Computed values

Formula & Case & Theory & Distance from the F atom to its nearest neighbour, S (charge +1) [Å] & Distance from the F atom to its nearest neighbour, Cd (charge -1) [Å] \\
\hline
hawleyite (CdS) & interstitial F atom & HSE06 & 1.69 & 2.37 \\